Simulation summary

formula	case	theory	remark	E$_{B}$(Mo 3d5/2) (E$_{F}$ = 0, calibrated to one experimental line) [eV]	ΔBE(Mo 3d5/2) vs. the substrate peak [eV]
pristine Mo(110)	surface Mo atom (bonded to 10 Mo, and to 5 C of the adsorbate; 0.3 Å above the adsorbate-free surface's top heavy atom) beside the adsorbed product of the step C5H5* → C5H4* + H* (earlier: Cp is adsorbed alone), adsorbed at an areal density of 0.89/nm²	PBEsol ΔSCF on r2SCAN+rVV10 geometries	its lab check passed, but had no case like this; the product may have lower forms	228.10	0.20